Cu3CdSn2O6 (P4mm) / r2SCAN+rVV10 / density of states within about 0.4 eV of the Fermi energy 0.235 states/eV per atom
Y6Pd3In23Sn (P2/m) / DFT-PBEsol / density of states within about 0.4 eV of the Fermi energy 0.377 states/eV per atom
Cd2Sc3Ag (P4/mmm) / DFT-PBEsol / density of states within about 0.4 eV of the Fermi energy 1.019 states/eV per atom / G_Hill 36.57 GPa / Young's modulus (Voigt–Reuss–Hill average) 95.32 GPa / single-crystal elastic constant C11 107.7 GPa / single-crystal elastic constant C12 64.69 GPa / single-crystal elastic constant C13 70.48 GPa
Ti2RuAu (P4/mmm), Zr atom occupying a Ti lattice site, 1 in 16 / hybrid DFT (HSE06) / density of states within about 0.4 eV of the Fermi energy 0.601 states/eV per atom
LaPt4Pd (P6/mmm) / r2SCAN-L / density of states within about 0.4 eV of the Fermi energy 0.688 states/eV per atom
SrPt3 (R-3m), neutral Sr-site vacancy (16-fold site), 36-atom cell / DFT (r2SCAN) / density of states within about 0.4 eV of the Fermi energy 0.546 states/eV per atom
SrHg3 (P6_3/mmc), Ba atom occupying a Sr lattice site, 16.7% Ba / TM / density of states within about 0.4 eV of the Fermi energy 0.559 states/eV per atom
Ca4Pd3Cu (Pmm2) / DFT (r2SCAN) / density of states within about 0.4 eV of the Fermi energy 0.341 states/eV per atom